Task: estimate the HSE06 hybrid DFT result for monoclinic ordered LiSn0.5Ge0.5S2 (Cm, no. 8) (remark: doubtful: it includes the strain energy of another functional's geometry).
Answer: formation energy -0.82 eV/atom